DFT results

* Cu12 Fe17 O40 Ru1 [C2/m]: r2SCAN meta-GGA V/N 10 Å³/atom